According to r²SCAN, RuIrGa2 (Fm-3m) has a Ga 4p electron count per atom (filled states) of 2.1 and a mean energy of the filled gallium 4p states measured from the Fermi level of -4.55 eV.
At the r²SCAN+rVV10 level, C14H10O6S (P21/m) shows a C 2p electron count per atom (filled states) of 2.7, an occupied C 2p band center relative to the valence band maximum of -4.29 eV, a H 1s electron count per atom (filled states) of 0.6, an occupied H 1s band center relative to the valence band maximum of -5.52 eV, an O 2p electron count per atom (filled states) of 4.7 and an occupied O 2p band center relative to the valence band maximum of -3.26 eV.
At the r²SCAN+U level, Tl2PbV3F12 (C2/m) shows a Pb 6p electron count per atom (filled states) of 0.6, a mean energy of the filled lead 6p states measured from the Fermi level of -6.89 eV, a V 3d electron count per atom (filled states) of 3.1, a mean energy of the filled vanadium 3d states measured from the Fermi level of -2.93 eV, a F 2p electron count per atom (filled states) of 5.6 and a mean energy of the filled fluorine 2p states measured from the Fermi level of -6.41 eV.
According to r²SCAN+rVV10, C17H13FN2OS (P-1) has a N 2p electron count per atom (filled states) of 3.4, an occupied N 2p band center relative to the valence band maximum of -6.44 eV, a S 3p electron count per atom (filled states) of 4.4, an occupied S 3p band center relative to the valence band maximum of -1.78 eV, a F 2p electron count per atom (filled states) of 5.3 and an occupied F 2p band center relative to the valence band maximum of -6.18 eV.